| Compound | Space group | System | Theory | Remark | Result |
|---|---|---|---|---|---|
| the second transition state in the aqueous cleavage of the Si-N bond of Si(NH2)2F-NHSiH3 (a cluster model of silicon nitride) by HF | - | 4 further explicit waters, etchant at 1 mol/L, associative path; at this point: Si-O forms | ωB97M-V/SMD//B3LYP-D4 | - | Si-N Wiberg bond order (bond to the leaving group) 0.69; intrinsic atomic orbital charge on the central Si 1.84 e; intrinsic atomic orbital charge on the leaving N -1.21 e; Si-O Wiberg bond order (forming bond) 0.20 |
| clean Rh(111) | - | Cl atom (bonded to 3 Rh of the surface; one of 3 alike) of reacted PCl3 (split into P (on Rh) and 3 × Cl (on Rh)), adsorbed at an areal density of 1.01/nm² | RPBE ΔSCF on r2SCAN+rVV10 geometries | not checked against measurements; other products may be lower | core-level Cl 2p3/2 binding-energy shift (relative to Cl bonded to P in gaseous PCl3, after adding the adsorbate-free surface's work function) -2.75 eV |
| SiH2Cl2 adsorbed on Si0.5Ge0.5(100)-(2×1), with one H on each dimer atom | - | coverage 0.82 per nm², intact | r2SCAN+rVV10 | one random arrangement of the alloy | deformation energy of the surface 0.00 eV; deformation energy of the adsorbate 0.00 eV; interaction energy of the deformed adsorbate and surface -0.30 eV; nonlocal dispersion term of the adsorption energy -0.21 eV; zero-point energy change on adsorption 0.01 eV; highest harmonic wavenumber of the adsorbate 2275 cm-1 |
| interstitial C at the asymmetric 48.9° grain boundary (1 -4 0)/(-10 -2 7) (Σ51) in bcc Mo | - | site ranked 77 of 123 from the most stable by a learned potential, 0.81 solute atoms per nm² | LAK + Landauer transport | the same calculation in r2SCAN missed its lab check on pure metals' clean boundaries | specific resistance added to the clean boundary's 0.057 fΩ m²; specific resistance 1.12 fΩ m²; mean electron reflection probability (incident from the (1 -4 0) grain) 57.7 %; mean electron reflection probability (incident from the (-10 -2 7) grain) 55.7 %; Landauer conductance per area 0.5052 ×10¹⁵ S/m² |
| atomic N adsorbed on bare bixbyite In2O3(111) | - | coverage 0.56 per nm² | r2SCAN+rVV10 | the gap nearly closes, so it's sensitive to the cell and method; a bond of the surface opens | nonlocal dispersion term of the adsorption energy -0.12 eV; zero-point energy change on adsorption 0.10 eV; highest harmonic wavenumber of the adsorbate 1454 cm-1 |
| wurtzite AlN | P63mc | C on N's site next to a vacancy of N, charge +3, spin 1/2, about Cs symmetry, nucleus: N with 4 Al at 1.88 to 1.92 Å, 3.08 Å from the atom with the most spin, mean of 2 alike | HSE06 | - | net p spin on the atom (in its PAW sphere) 0.046 electrons |
| cyclo[CH2CH2CH2CHCH]_ads → cyclo[CH2CH2CHCHCH]_ads + H_ads at the ruthenium (10-15) surface | - | - | rev-vdW-DF2 | this method missed its lab check | activation barrier from the adsorbed reactant 0.18 eV; energy of the transition state relative to the gas-phase reactant -1.80 eV |
| AlCl3 on clean tetragonal SrTiO3(001) with an outermost SrO layer | - | non-dissociative adsorption, θ = 0.83 nm⁻² | RPBE-D3//r2SCAN+rVV10 | not checked against measurements; the real surface's reconstruction is left out; counts from the monomer, though the vapour can be largely dimers | adsorption energy (negative if bound) -4.17 eV |